Computed values

pristine Ru(0001) compared with an amorphous Si3N4 surface carrying 4.3 NH2 and 4.3 NH groups per nm², initial uptake of tetrakis(dimethylamido)titanium after the inhibitor bis(dimethylamino)dimethylsilane (100 Pa; a full layer wherever it stays), gas-phase precursor at a pressure of 10 Pa / transition-state theory on optB88-vdW//r2SCAN+rVV10 (no better than guessing on published processes) (remark: r2SCAN+rVV10 missed its lab check on sticking probabilities; first steps on ideal surfaces, not a film's selectivity; one patch of a glass that a learned potential made; the slab has a lower form; this approach missed its lab check on selectivity; uptake on Ru(0001) may be too high) / log10 of the uptake rate on Ru(0001) over that on Si3N4 (150 °C): -14.7 / log10 of the uptake rate on Ru(0001) over that on Si3N4 (250 °C): -12.5 / log10 of the uptake rate on Ru(0001) over that on Si3N4 (350 °C): -10.9
CuAl2 [I4/mcm], free-standing 3 nm thick (101) film, 48 atomic layers, both faces Al-terminated and cut 0.34 Å above the next Cu layer / RPBE on rescaled r2SCAN geometries (remark: not checked against measurements) / excess energy over the bulk crystal (0 K): 0.062 eV/atom / excess energy per nominal surface area (0 K): 0.99 J/m²
amorphous SiO2 with one OH group per six Si atoms (Si36O75H6 model), reaction Si-OH + H2 → Si-H + H2O of one molecule with one Si-OH bond, for a single site chosen for its low-energy transition state, bond length 1.62 Å, the Si under attack bound to 4 O and the departing O to 1 H and 1 Si at 114° to that bond / r2SCAN+rVV10 (remark: this method missed its lab check on reaction energies; the glass is a bond-switching model) / free energy of reaction (each gas at 1 bar, with the by-product removed to the gas, 25 °C): 1.23 eV / free energy of reaction (each gas at 1 bar, with the by-product removed to the gas, 400 °C): 1.10 eV / free energy of reaction (each gas at 1 bar, with the by-product removed to the gas, 900 °C): 0.98 eV
unsupported 6-cation-layer (001) slab cleaved from ferroelectric o-HfO2 (Pca21), polar c axis, 1×2 supercell, 3 OH⁻ adsorbed on the positive surface and as many H⁺ on the negative surface per 52 Å² cell / r2SCAN+rVV10 (remark: not checked against measurements; includes the effect of the field from its faces' net charge) / excess energy per surface area (mean of both faces, relative to the crystal and free H2O at 0 K): 1.055 J/m² / energy relative to the bulk monoclinic (P21/c) phase and free H2O at 0 K: 332.4 meV per cation
reaction Rh(CH2CHCHCH2)Cp(g) + 1/2 CH3OH(g) → Rh(s) + CH2CHCHCH2(g) + 1/2 HCHO(g) + 5/2 C2H2(g) + 1/2 H2(g) / r2SCAN+rVV10//rev-vdW-DF2 (remark: this method missed its lab check, putting depositions too far uphill) / electronic reaction energy: 6.17 eV / reaction free energy with each gas at 1 bar (200 °C): 3.39 eV / reaction free energy with each gas at 1 bar (300 °C): 2.89 eV / reaction free energy with each gas at 1 bar (400 °C): 2.39 eV
α-In2Se3 homobilayer (both tetrahedrally coordinated sides at the outer surfaces) switching from AbBcA BaCcB to AbBcA CbAaC by interlayer sliding, in-plane lattice strained -4% along both axes, site letters run upward, cations lowercase and anions uppercase / rev-vdW-DF2 (remark: not checked against measurements; a layer's own planes slip at some shifts, so it may keep its form only by symmetry; sensitive to the choice of valence shells) / energy of a shear domain wall (Frenkel-Kontorova model): 0.629 eV/nm / energy of a tensile domain wall (Frenkel-Kontorova model): 1.204 eV/nm / width of a tensile domain wall (Frenkel-Kontorova model): 6.91 nm
the gas-phase dissociative electron attachment e⁻ + BF3(NH3) → BF2(NH3) + F⁻ / PBE0-D3(BJ)//ωB97X-D3(BJ) (remark: not checked against measurements) / thermochemical threshold energy at 0 K: 3.92 eV
La4Rh3 [I-43d], r²SCAN geometry / LAK / mean Fermi velocity: 2.84 ×10⁵ m/s
clean cobalt (0001) surface, reaction Ru(tmm)(CO)3 → C7H5O3Ru* + H* (by C-H scission; Ru(tmm)(CO)3 = tricarbonyl(trimethylenemethane)ruthenium), 0.84 nm² of surface per supercell / RPBE//r2SCAN+rVV10 (remark: r2SCAN+rVV10 missed its lab check on barriers) / transition-state energy (relative to the separated reactants): 0.50 eV
amorphous phase of In-Ga-Zn-O with 3:1:1 cation stoichiometry, O atom (neighbours In at 2.08 Å (which has 5 O), In at 2.11 Å (6 O), In at 2.16 Å (5 O)), pristine structure from quench run 3, 1 eV line broadening, absolute energy scale set by the measured peak of ZnO / LAK with a full core hole on r2SCAN geometries (remark: such values missed their lab check; a learned potential made the glass) / onset of the O K-edge absorption (where the cross-section reaches 0.25 Mb): 531.28 eV / centroid of the O K-edge absorption (over 528 to 548 eV): 538.00 eV / peak energy of the O K-edge absorption (1st of 3 peaks): 532.8 eV / peak energy of the O K-edge absorption (2nd of 3 peaks): 536.5 eV / peak energy of the O K-edge absorption (3rd of 3 peaks): 543.8 eV
CoSi [P213], free-standing 0.88 nm thick (100) film, 16 layers of atoms, each face ending in cobalt and silicon, cut 0.87 Å above the Co/Si layer beneath / RPBE on rescaled r2SCAN geometries (remark: functionals differ widely on its moments) / density of states at the Fermi level: 0.779 states/(eV atom)
reaction MoCpCl* → Mo(Cp)* + Cl* on Mo(110) / RPBE//rev-vdW-DF2 / activation barrier from the adsorbed reactant: 0.43 eV
V [Im-3m], H trapped at a vacancy, H coordinated by 5 V, vacancy formation energy included, H referenced to gas-phase H2 / PBEsol on rescaled r2SCAN geometries (remark: not checked against measurements; run without spin, though r2SCAN would give the crystal moments) / solution energy (without zero-point energy): 1.68 eV / solution energy (with zero-point energy from r2SCAN): 1.74 eV
amorphous InZnO_x (In/Zn = 1/2), In atom (bonded to 6 O; 3.70 Å from the defect) at interstitial H (charge -1; as H on metal; nearest metals Zn at 1.6 Å, In at 2.0 Å, Zn at 2.3 Å, Zn at 2.8 Å and In at 3.3 Å) / r2SCAN (remark: not checked against measurements; a learned potential made the glass; usually not the lowest form at this charge; without the cell's charged background, about 0.2 eV higher per unit of positive charge; with the core hole its sign may differ) / initial-state In 1s binding-energy shift (relative to its element's mean in the defect-free film): -0.08 eV / initial-state In 1s binding-energy shift (relative to the same atom without the defect): -0.25 eV
the aqueous equilibrium [Au(H2O)4]³⁺ + C2O4²⁻ ⇌ [Au(C2O4)(H2O)2]⁺ + 2 H2O, ligand, in any protonation state: oxalate / ωB97M-V/SMD//B3LYP-D4 with no outer waters (remark: this method missed its lab check; the method's mean absolute error on like measurements is 8.1 log units) / log10 of the binding constant at 25 °C: 40.2 / standard Gibbs energy of reaction at 25 °C: -229.4 kJ/mol
amorphous Ga-Zn oxide (Ga:Zn = 2:1), Ga atom (bonded to 4 O; 3.12 Å from the defect) at interstitial H (charge -1; as H on metal; nearest metals Zn at 1.7 Å, Zn at 1.8 Å, Zn at 1.9 Å, Ga at 3.1 Å and Ga at 3.5 Å) / r2SCAN (remark: such values missed their lab check; a learned potential made the glass; usually not the lowest form at this charge; includes a lasting rearrangement of the glass) / quadrupole coupling C_Q of ⁷¹Ga: -19.8 MHz / field-gradient asymmetry η: 0.57